crystal, case, method, remark, result
substitutional N at the O site in a-InGaZnO with In:Ga:Zn = 2:2:1, "O site originally coordinated by two Ga (1.85, 1.86 Å) and one In (2.25 Å), Fermi level at the CBM, referenced to ½N₂ and ½O₂", HISS, "a learned potential made the glass; not checked against measurements, and a related check on crystals missed; one site in one model", charged-state formation energy (q = +1) 6.50 eV; charged-state formation energy (q = -1) 3.82 eV
amorphous SiO2 with 4.1 F per nm², "reaction F* + HfCl4 → Cl* + HfFCl3, 1.45 nm² cell", optB88-vdW//r2SCAN+rVV10, r2SCAN+rVV10 missed its lab check on barriers; an unconfirmed saddle; one patch of a glass that a learned potential made; the slab has a lower form, activation energy from the adsorbed state 0.95 eV; E_TS − E(separated reactants) 0.24 eV